First-principles data

- cubic BN [#216], tantalum incorporated on the boron sublattice, in the q = +2 charge state: r2SCAN Ta–N distance to the 4 nearest N neighbors 1.86 angstrom, spring constant along the Ta–N axis for each of the 4 nearest N atoms 34.3 eV/Å²
- wurtzite AlN [#186], tantalum incorporated on the aluminum sublattice, charge-neutral, N↑ − N↓ = 2: HSE06 Ta–N distance to the 3 nearest N neighbors 2.03 angstrom, spring constant along the Ta–N axis for each of the 3 nearest N atoms 15.6 eV/Å², Ta–N distance (4th nearest N atom) 2.22 angstrom, spring constant along the line from tantalum to the 4th closest nitrogen atom 7.1 eV/Å²